Calculated properties

CuAuZn (I4mm) was studied in r2SCAN, where its density of states at the Fermi energy including spin-orbit interaction equals 0.27 per eV per atom.

LiMnAs (P4/nmm) was studied in r2SCAN, where its average atomic basin volume of lithium from Bader analysis equals 3.8 Å³, its average atomic basin volume of manganese from Bader analysis equals 14.7 Å³ and its average atomic basin volume of arsenic from Bader analysis equals 36.0 Å³.

Rb3GePSe7 (P-1) was studied in r2SCAN, where its band gap Eg neglecting spin-orbit coupling (r2SCAN) equals 1.89 eV.

Within r2SCAN, Sc2IrZn16 (R3m) is found to have a mean atoms-in-molecules (AIM) charge on Sc of 1.55 e, a mean atoms-in-molecules (AIM) charge on Ir of -1.26 e and a mean atoms-in-molecules (AIM) charge on Zn of -0.12 e.